Compound & Theory & Remark & Result \\
\hline
amorphous Ge$_{28}$Sb$_5$Se$_{43}$Te$_{24}$ & r2SCAN+rVV10 & a learned potential made the glass & density 4.796 g/cm³; Young's modulus 18.750 GPa; mean coordination 2.603; mean bond length 2.502 Å; formation energy -0.110 eV/atom \\
amorphous Hf$_{0.64}$Sc$_{0.28}$Zr$_{0.08}$O$_{1.307}$N$_{0.369}$ & r2SCAN+rVV10 & a learned potential made the glass; this method failed its lab check; its conductivities tend to be low & Allen-Feldman thermal conductivity (100 K) 0.407 W/(m K); Allen-Feldman thermal conductivity (150 K) 0.570 W/(m K); Allen-Feldman thermal conductivity (200 K) 0.693 W/(m K); Allen-Feldman thermal conductivity (250 K) 0.782 W/(m K); Allen-Feldman thermal conductivity (400 K) 0.923 W/(m K); Allen-Feldman thermal conductivity (500 K) 0.966 W/(m K) \\